Calculated properties

ScMnCo (Amm2)
functional: PBE
remark: doubtful
longest center-to-vertex distance in the Mn coordination polyhedron: 2.518 angstrom